Computed values

[r2SCAN+rVV10] a-LaSiO (atomic ratio La:Si:O = 18.2:18.2:63.6) (remark: a learned potential made the glass): c_v (harmonic, 100 K) = 0.196 kJ/(kg K), c_v (harmonic, 150 K) = 0.280 kJ/(kg K), c_v (harmonic, 200 K) = 0.344 kJ/(kg K), c_v (harmonic, 250 K) = 0.394 kJ/(kg K), c_v (harmonic, 300 K) = 0.433 kJ/(kg K), c_v (harmonic, 400 K) = 0.489 kJ/(kg K)
[r2SCAN+rVV10] a-SnInAlOx (Sn:In:Al = 49:31:20) (remark: a learned potential made the glass): c_v (harmonic, 500 K) = 0.477 kJ/(kg K), c_v (harmonic, 600 K) = 0.494 kJ/(kg K)